Computed values

We ran r2SCAN+rVV10 on Zn at the coherent interface of Cu(111) with two sheets of h-BN (one solute atom per 0.66 nm², matched at 1:1 surface cells, rotated by 0°, BN strained by 0.7% and 0.7%) (remark: the same calculation in r2SCAN missed its lab check; an idealized interface, with no sites tried inside the BN; includes a transfer of charge that parted faces wouldn't have) and found that its Rice-Wang embrittlement energy per solute atom, signed negative for embrittlers and positive for cohesion enhancers, solute ending up on the BN fracture surface is 2.02 eV and its change in Griffith work of interfacial separation due to the solute, per unit area, solute on the BN free surface after cleavage is 0.49 J m⁻². We ran PBEsol on migration of the Mg_B–V_B pair in cubic BN (boron nitride) [#216] (path: the lowest for long-range travel, charge -4) (remark: the pair may not be bound; not checked against measurements) and found that its lowest principal value of the migration dipole tensor, P_saddle − ⟨P_ground⟩ with the ground state averaged over its orientations (positive when it dilates the lattice) is -10.2 eV, its intermediate principal value of the saddle-point elastic dipole tensor relative to the orientation-averaged ground state (positive = expansive) is -3.0 eV and its largest eigenvalue of ΔP_ij = P_ij(saddle) − ⟨P_ij(ground state)⟩ averaged over orientations (positive for lattice expansion) is 16.7 eV. When a Zn atom (bonded to 3 O and 1 H; to 4 O without the defect; 1.92 Å from the defect) at an O vacancy holding one H (charge +1; as H on metal; the missing O was bonded to 2 Ga and 1 Zn; nearest metals Ga at 1.8 Å, Zn at 2.2 Å, Ga at 2.9 Å, Zn at 3.1 Å and Zn at 3.2 Å) in amorphous oxide with a metal composition of In:Ga:Zn = 1:1:2 is calculated with r2SCAN (remark: such values missed their lab check; a learned potential made the glass; includes a lasting rearrangement of the glass; the sign means little, as η is near 1), the ⁶⁷Zn NQCC (C_Q) is 27.3 MHz and the electric field gradient asymmetry parameter is 0.94. When C replacing Si near the SiO2/4H-SiC interfaces on both polar faces (model 3) (4.1 Å into the amorphous SiO2 from interface 1, the Si face, (0001), of 4H-SiC against SiO2, at a site bonded to 4 O, Fermi level at the VBM of 4H-SiC, against graphite and Si) is calculated with HISS (remark: one site in one model; not checked against measurements), the defect formation energy E_f for q = +1 is 6.93 eV.